Computed values

Sc$_{6}$Ru$_{5}$Ge (scandium ruthenium germanide) [Immm], (001) surface plane, slab thickness = 20.2 Å by SevenNet-0 (machine-learned potential) -> E$_{surf}$ 1.59 J/m²
intermetallic TaNi$_{6}$Cu$_{5}$ [P2/m] by N12 -> N(E) within ~0.4 eV of E$_{F}$ 0.575 states/eV per atom
BaGeP$_{2}$(110) [I$\bar{4}$2d], slab thickness = 10.2 Å by r2SCAN+SOC -> VBM depth below vacuum 4.21 eV
elemental rhodium(0001) [R$\bar{3}$m], slab thickness = 13.1 Å by rMS-RPBEl -> E$_{vac}$ − E$_{F}$ 4.92 eV; vs observed: Rh (Fm-3m): work function = 4.65 eV
ZrSnSe$_{4}$ (zirconium tin selenide) [P2$_{1}$/m], bismuth-on-tin substitution, sublattice concentration 1/6 by r2SCAN+D3(BJ) -> calculated largest energy gap near the Fermi level 0.712 eV, calculated energy separation between the highest filled and lowest empty states 0.000 eV
intermetallic NiAl$_{2}$, (100)-cut slab, thickness ≈ 13 Å, indexed as {111} in the underlying cubic cell, Ga substituted for the outermost Al by DFT-PBEsol -> E$_{vac}$ − E$_{F}$ 4.54 eV
La2Ir3CuP4 [C222], Ag substituting for Ir (4-fold site), 1 in 9 by DFT-HSE06 (remark: doubtful: it includes the strain energy of another functional's geometry) -> substitution energy 0.31 eV
AgIn$_{5}$S$_{4}$Se$_{4}$ [P$\bar{4}$2m], aluminum-on-indium substitution (next to 2 S and 2 Se), sublattice concentration 1/10 by DFT-PBEsol -> calculated largest energy gap near the Fermi level 0.227 eV, calculated energy separation between the highest filled and lowest empty states 0.227 eV
calcium zirconium trioxide(11$\bar{2}$0) [R3c], slab thickness = 5.6 Å by DFT-PBEsol -> EA 2.14 eV
intermetallic NiCu$_{3}$ [Pmmn] by MACE-MPA-0 (machine-learned potential) -> E$_{f}$ 0.02 eV per atom
TbNiSb$_{2}$ (terbium nickel antimonide) [P4/nmm], (100) surface plane, slab thickness = 6.4 Å by DFT-PBEsol -> average nearest-neighbor distance ⟨d$_{NN}$⟩ 2.743 Å, z$_{max}$ − z$_{min}$ of the slab's atomic positions 4.585 Å, closest atom–atom distance 2.431 Å
intermetallic IrCuZnGa [I$\bar{4}$m2] by DFT-PBEsol (remark: without LO-TO splitting) -> maximum zone-center phonon frequency (no LO-TO splitting) 214 1/cm
TiVMo$_{2}$N$_{4}$ (titanium vanadium molybdenum nitride) [P3m1], (11$\bar{2}$0) surface plane, slab thickness = 5.6 Å by MACE-MPA-0 (machine-learned potential) -> E$_{surf}$ 1.80 J/m²
intermetallic Au$_{5}$In(110) [P2/m], slab thickness = 8.5 Å by DFT-HSE06 (remark: doubtful: the cells may differ in a second way, such as a distortion that only some of them made, so their differences needn't come from the stated change) -> N(E) within ~0.2 eV of E$_{F}$ 0.274 states/eV per atom
YAl$_{3}$N$_{4}$ (yttrium aluminum nitride) [Pm$\bar{3}$m] by DFT-r2SCAN -> E$_{f}$ -1.14 eV per atom
CrB-type scandium monosilicide [Cmcm], gold-on-scandium substitution, sublattice concentration 1/14 by DFT-HSE06 -> N(E) within ~0.4 eV of E$_{F}$ 0.373 states/eV per atom
tantalum(III) nitride(110) [I4$_{1}$md], slab thickness = 9.2 Å by DFT-r2SCAN -> EA 2.64 eV
HfPt2S3Se3 [Cm], sheet, 2 layers by HSE06+D3 (remark: doubtful) -> EA 4.80 eV
intermetallic CaMgPt$_{2}$Al, (100)-cut slab, approximately 10 Å thick, with Ga on the outermost Al sites by DFT-PBEsol -> average nearest-neighbor distance ⟨d$_{NN}$⟩ 2.619 Å, thickness d from the bottommost to the topmost atom 8.487 Å, nearest-neighbour separation between a substitutional atom and the host film 2.465 Å
Sc$_{3}$C$_{2}$Sb [P6$_{3}$/mmc], neutral scandium vacancy (3-fold site), 36-atom simulation cell, with respect to the elemental phases by DFT-PBEsol -> E$_{form}$ 5.99 eV
InSc$_{2}$AlO$_{6}$ (indium scandium aluminum oxide) [Cm] by DFT-r2SCAN -> average electron effective mass 0.53 m₀
CsPdO6I [P312], neutral Cs interstitial, 27-atom cell by DFT-r2SCAN -> max. displacement of host atoms 0.575 Å
Ni5Si [Pmmn], (001) surface, 9.8 Å film by DFT-PBEsol -> N(E) within ~0.2 eV of E$_{F}$ 1.267 states/eV per atom, DOS spin polarization near E$_{F}$ -34.26 %, largest single-site spin moment (m$_{max}$) 0.308 μB
6R-tantalum disulphide, cadmium-on-tantalum substitution (site 2 of 2), sublattice concentration 1/8 by optB88-vdW -> N(E) within ~0.4 eV of E$_{F}$ 0.457 states/eV per atom
intermetallic Pt$_{2}$Al [Fm$\bar{3}$m], palladium-on-platinum substitution, sublattice concentration 1/16 by r2SCAN+SOC -> N(E) within ~0.4 eV of E$_{F}$ 0.294 states/eV per atom
intermetallic Ta$_{4}$Mo$_{5}$ [I4/mmm], zirconium-on-tantalum substitution, sublattice concentration 1/12 by DFT-PBEsol -> substitution energy 0.52 eV
V2Fe [P-3m1], (10-10) surface, 14.0 Å film by HISS -> E$_{vac}$ − E$_{F}$ 4.04 eV
La6SnBi [P4/mmm], Mg substituting for Sn, 1 in 4 by r2SCAN+SOC -> N(E) within ~0.4 eV of E$_{F}$ 1.194 states/eV per atom
intermetallic Zr$_{4}$AgZn [P4/mmm] by DFT-r2SCAN -> N(E) within ~0.4 eV of E$_{F}$ 0.716 states/eV per atom
A15 Ti$_{3}$Pt, yttrium-on-platinum substitution, 25% Y-doped by DFT-HSE06 (remark: doubtful: the average over energy may be far from the value at the Fermi level itself, and can even change the other way) -> N(E) within ~0.4 eV of E$_{F}$ 0.707 states/eV per atom
MgB (magnesium boride) [R$\bar{3}$m], (11$\bar{2}$0) surface plane, slab thickness = 6.2 Å by DFT-PBEsol -> E$_{vac}$ − E$_{F}$ 4.11 eV
FrMnBr$_{3}$ (francium manganese bromide) [P6$_{3}$/mmc], (10$\bar{1}$0) surface plane, slab thickness = 19.8 Å by DFT-HSE06 (remark: not the ground state) -> VBM depth below vacuum 5.87 eV